DFT results

crystal & space group & system & theory & remark & interaction energy of the pair (negative for attraction) [eV] \\
\hline
Pt7SbS8 & No. 1 & middle dopant–dopant configuration & N12 & doubtful: it includes the strain energy of another functional's geometry & 0.653 \\
HfIn7Bi8 & Imm2 & middle pair & PBEsol & doubtful & -0.106 \\
Cd8LuS9 & No. 160 & far configuration & PET-OMat-S (machine-learned potential) & - & 0.891 \\
CdTa5Se12 & No. 157 & far configuration & PET-MAD-S 1.6 (machine-learned potential) & doubtful: it includes the strain energy of another functional's geometry & -0.295 \\
Sc16Zr2As6P9S3 & No. 1 & far configuration & PBEsol & doubtful: the reference from which the result counts may be unsound & -0.095 \\
Sn2Hf2Ge4SO15 & No. 8 & middle dopant–dopant configuration & PBEsol & - & -0.290 \\
Cu2Pd4AlMg9 & No. 1 & far configuration & rMS-RPBEl & doubtful: it includes the strain energy of another functional's geometry & 0.102 \\
Zn3La3Mg6AsP8 & No. 150 & far configuration & HSE06 & doubtful: the cell, or its vacuum, may be too small for this result & -0.006 \\